formula & system & functional & remark & result \\
\hline
In₂O₃ with an amorphous structure & In atom (bonded to 5 O and 1 H; to 6 O without the defect; 2.02 Å from the defect) at an O vacancy holding one H (charge -1; as H on metal; the missing O was bonded to 4 In; nearest metals In at 1.9 Å, In at 2.2 Å, In at 2.4 Å, In at 2.4 Å and In at 3.4 Å) & LAK on r2SCAN geometries & such values missed their lab check, which had only other elements; a learned potential made the glass; it may ionize in a larger cell; metals trap two of the electrons, and in HSE06 such forms are almost never as stable as charge +1; includes a lasting rearrangement of the glass & ¹¹⁵In quadrupolar coupling constant C_Q -274 MHz \\
amorphous In-Zn oxide (In:Zn = 5:1) & In atom (neighbours O at 2.10, 2.15, 2.21 and 2.25 Å; H at 1.83 Å; nearest metal In at 3.53 Å; 1.83 Å from the defect) at an O vacancy holding two H (charge 0; as two H on metals; the missing O was bonded to 3 In; nearest metals In at 2.0 Å, In at 2.1 Å, In at 2.2 Å, In at 3.3 Å and Zn at 3.3 Å) & r2SCAN meta-GGA & such values missed their lab check, which had only other elements; a learned potential made the glass; the sign means little, as η is near 1 & ¹¹⁵In quadrupolar coupling constant C_Q 250 MHz; ηQ 0.89 \\